DFT (r2SCAN) gives the (100) surface of TiNb4Ge3 [I4/mcm] (10.1 Å film) a surface formation energy of 2.5 J m⁻². r²SCAN+rVV10 gives Sc2ZrNiAu2Al3(0 1 0) [Amm2, no. 38] (film thickness 18.7 Å) a surface formation energy of 2.0 J m⁻². DFT (r2SCAN) gives In4GaNAs4(1 0 0) [I-4, no. 82] (film thickness 9.1 Å) a surface formation energy of 0.9 J m⁻². DFT (r2SCAN) gives the (0 1 0) surface of hafnium indium antimonide Hf6In5Sb [Cmmm, no. 65] (film thickness 6.6 Å) a surface formation energy of 1.4 J m⁻². DFT-PBEsol gives the (010) surface of Ca3Ni2Sn4 [C2/m] (6.8 Å film) (remark: doubtful: the cell's symmetry or starting geometry may have kept it from a lower structure) a surface formation energy of 1.0 J m⁻². EAM (force field) predicts that the (11-20) surface of Au-Ag compound Au3Ag [P-6m2, no. 187] (film thickness 4.3 Å) has a surface formation energy of 1.1 J m⁻². r²SCAN+rVV10 gives the (1 1 0) surface of palladium chromium oxide PdCrO4 [I41md, no. 109] (film thickness 4.5 Å) (remark: doubtful: it includes the strain energy of another functional's geometry) a surface formation energy of 0.9 J m⁻². mBEEF gives the (1 1 0) surface of Mg-Pt-In compound MgPtIn [F-43m, no. 216] (film thickness 13.4 Å) (remark: doubtful: it includes the strain energy of another functional's geometry) a surface formation energy of 1.0 J m⁻². TM predicts that the (1 1 0) surface of yttrium zirconium nitride YZrN2 [P4/mmm, no. 123] (film thickness 7.0 Å) (remark: doubtful: it includes the strain energy of another functional's geometry) has a surface formation energy of 1.4 J m⁻². DFT (LDA) predicts that Ag2HgSI2(1 0 0) [Cmc21, no. 36] (film thickness 6.8 Å) (remark: doubtful: it includes the strain energy of another functional's geometry) has a surface formation energy of 0.2 J m⁻². SevenNet-l3i5+D3(BJ) (machine-learned potential) gives Ta3O7F(0 1 0) [Cmmm, no. 65] (film thickness 10.7 Å) a surface formation energy of 1.4 J m⁻². r²SCAN+SOC gives Ge4S2SeTe(11-20) [R3m, no. 160] (film thickness 9.8 Å) (remark: doubtful: it includes the strain energy of another functional's geometry) a surface formation energy of 0.2 J m⁻².